Simulation summary

With transition-state theory on HSE06-D3(BJ)//r²SCAN+rVV10, we obtain for tricarbonyl(1,3-cyclohexadiene)ruthenium adsorbed on a full inhibitor layer of acetic acid (bound by AcOH + OH* → C2H3O2* + H2O; 3.4 per nm²) on amorphous SiO2 with 4.1 OH per nm² (1.45 nm² cell) (remark: not checked against measurements; one patch of a glass that a learned potential made; the slab has a lower form; with estimated vibrations) a Arrhenius activation energy of molecular desorption (250 °C) of 0.63 eV, a log10 of the rate constant of molecular desorption in s⁻¹ (150 °C) of 10.5, a log10 of the rate constant of molecular desorption in s⁻¹ (250 °C) of 11.9 and a log10 of the rate constant of molecular desorption in s⁻¹ (350 °C) of 12.9.

With transition-state theory on rev-vdW-DF2//r²SCAN+rVV10, we obtain for dimethylbis(methylcyclopentadienyl)hafnium adsorbed on β-Si$_{3}$N$_{4}$(0001) surface with OH and NH densities of 6.0 and 6.0 nm⁻², respectively (cell footprint 1.50 nm²) (remark: not checked against measurements; the slab has a lower form) a Arrhenius activation energy of molecular desorption (250 °C) of 0.53 eV, a log10 of the rate constant of molecular desorption in s⁻¹ (150 °C) of 11.6 and a log10 of the rate constant of molecular desorption in s⁻¹ (250 °C) of 12.8.

Calculations on WCl5 adsorbed on a full inhibitor layer of (dimethylamino)trimethylsilane (bound by SiMe3(NMe2) → SiC5H14N* + ½ H2; 2.0 per nm²), less one molecule per cell, on bare W(110) surface (cell footprint 1.48 nm²) with transition-state theory on r²SCAN+rVV10 (remark: not checked against measurements; with estimated vibrations) yield a Arrhenius activation energy of molecular desorption (400 °C) of 6.57 eV, a log10 of the prefactor of molecular desorption in s⁻¹ (400 °C) of 17.6, a log10 of the rate constant of molecular desorption in s⁻¹ (250 °C) of -45.8, a log10 of the rate constant of molecular desorption in s⁻¹ (400 °C) of -31.6 and a log10 of the rate constant of molecular desorption in s⁻¹ (550 °C) of -22.7.

Calculations on MoCl5 adsorbed on a full inhibitor layer of aniline (bound by aniline + OH* → C6H6N* + H2O; 4.5 per nm²), less one molecule per cell, on amorphous Al$_{2}$O$_{3}$ surface with an OH density of 7.2 nm⁻² (cell footprint 1.11 nm²) with transition-state theory on rev-vdW-DF2//r²SCAN+rVV10 (remark: not checked against measurements; one patch of a glass that a learned potential made; the adsorbed precursor has a lower state, perhaps behind a barrier; the slab has a lower form; with estimated vibrations) yield a Arrhenius activation energy of molecular desorption (400 °C) of 0.47 eV, a log10 of the rate constant of molecular desorption in s⁻¹ (250 °C) of 12.0 and a log10 of the rate constant of molecular desorption in s⁻¹ (400 °C) of 13.0.

With transition-state theory on ωB97M-V//r²SCAN+rVV10, we obtain for trimethylgallium adsorbed on amorphous HfO2 with 6.7 OH per nm² (1.19 nm² cell) (remark: not checked against measurements; one patch of a glass that a learned potential made) a Arrhenius activation energy of molecular desorption (250 °C) of 1.03 eV, a log10 of the rate constant of molecular desorption in s⁻¹ (150 °C) of 5.8, a log10 of the rate constant of molecular desorption in s⁻¹ (250 °C) of 8.2, a log10 of the rate constant of molecular desorption in s⁻¹ (350 °C) of 9.7 and a log10 of the rate constant of molecular desorption in s⁻¹ (450 °C) of 10.9.

With transition-state theory on optB88-vdW//r²SCAN+rVV10, we obtain for HfCl4 adsorbed on a full inhibitor layer of thiophene (bound by thiophene → C4H4S*; 2.5 per nm²) on bare Ru(0001) surface (cell footprint 1.57 nm²) (remark: not checked against measurements; with estimated vibrations) a Arrhenius activation energy of molecular desorption (250 °C) of 0.94 eV, a log10 of the rate constant of molecular desorption in s⁻¹ (150 °C) of 6.4, a log10 of the rate constant of molecular desorption in s⁻¹ (250 °C) of 8.5 and a log10 of the rate constant of molecular desorption in s⁻¹ (350 °C) of 10.0.

With transition-state theory on r²SCAN+rVV10, we obtain for MoO2Cl2 adsorbed on a full inhibitor layer of trimethoxy(propyl)silane (bound by Si(nPr)(OMe)3 + H* → SiC5H13O2* + CH4O; 1.6 per nm²), less one molecule per cell, on amorphous Ta$_{2}$O$_{5}$ surface with an OH density of 4.7 nm⁻² (cell footprint 1.27 nm²) (remark: not checked against measurements; one patch of a glass that a learned potential made; the slab has a lower form; with estimated vibrations) a Arrhenius activation energy of molecular desorption (400 °C) of 1.15 eV, a log10 of the prefactor of molecular desorption in s⁻¹ (400 °C) of 17.8, a log10 of the rate constant of molecular desorption in s⁻¹ (250 °C) of 6.7, a log10 of the rate constant of molecular desorption in s⁻¹ (400 °C) of 9.2 and a log10 of the rate constant of molecular desorption in s⁻¹ (550 °C) of 10.7.

With transition-state theory on HSE06-D3(BJ)//r²SCAN+rVV10, we obtain for tricarbonyl(trimethylenemethane)ruthenium adsorbed on a full inhibitor layer of pyridine (bound by pyridine + H* → C5H6N*; 1.4 per nm²) on amorphous TiO2 with 4.1 OH per nm² (1.46 nm² cell) (remark: not checked against measurements; one patch of a glass that a learned potential made; the reference layer relaxed to a lower form; with estimated vibrations) a Arrhenius activation energy of molecular desorption (250 °C) of 0.73 eV, a log10 of the rate constant of molecular desorption in s⁻¹ (150 °C) of 8.9, a log10 of the rate constant of molecular desorption in s⁻¹ (250 °C) of 10.5 and a log10 of the rate constant of molecular desorption in s⁻¹ (350 °C) of 11.7.

With transition-state theory on optB88-vdW//r²SCAN+rVV10, we obtain for bis(tert-butylimido)bis(dimethylamido)molybdenum adsorbed on a full inhibitor layer of acetylacetone (enol) (bound by Hacac → C5H7O2* + ½ H2; 3.4 per nm²) on clean TiN (100) facet (cell footprint 1.78 nm²) (remark: not checked against measurements; its electronic state is in doubt; with estimated vibrations) a Arrhenius activation energy of molecular desorption (250 °C) of 0.94 eV, a log10 of the rate constant of molecular desorption in s⁻¹ (150 °C) of 8.5, a log10 of the rate constant of molecular desorption in s⁻¹ (250 °C) of 10.7 and a log10 of the rate constant of molecular desorption in s⁻¹ (350 °C) of 12.1.

With transition-state theory on r²SCAN+rVV10, we obtain for RuO4 adsorbed on a full inhibitor layer of ethanol (bound by EtOH → C2H5O* + ½ H2; 4.7 per nm²) on bare Cu(111) surface (cell footprint 1.48 nm²) (remark: not checked against measurements; the inhibitors move aside, over an unknown barrier; with estimated vibrations) a Arrhenius activation energy of molecular desorption (250 °C) of 3.33 eV, a log10 of the prefactor of molecular desorption in s⁻¹ (250 °C) of 17.0, a log10 of the rate constant of molecular desorption in s⁻¹ (150 °C) of -22.7, a log10 of the rate constant of molecular desorption in s⁻¹ (250 °C) of -15.1 and a log10 of the rate constant of molecular desorption in s⁻¹ (350 °C) of -10.0.

With transition-state theory on r²SCAN+rVV10, we obtain for pentanenitrile adsorbed on bare Mo(110) surface (cell footprint 1.12 nm²) a Arrhenius activation energy of molecular desorption (250 °C) of 3.74 eV, a log10 of the prefactor of molecular desorption in s⁻¹ (250 °C) of 18.8, a log10 of the rate constant of molecular desorption in s⁻¹ (150 °C) of -25.8, a log10 of the rate constant of molecular desorption in s⁻¹ (250 °C) of -17.3, a log10 of the rate constant of molecular desorption in s⁻¹ (350 °C) of -11.5 and a log10 of the rate constant of molecular desorption in s⁻¹ (450 °C) of -7.4.